First-principles data

compound & symmetry & method & remark & mixing enthalpy with respect to R3m MoNi$_{2}$Si$_{3}$ and R3m NbNi$_{2}$Si$_{3}$ [meV/atom] \\
\hline
MoNbNi$_{4}$Si$_{6}$ & Pm, #6 & MS-B86bl & doubtful: the cell and its end members may not have kept one structure & -3.750 \\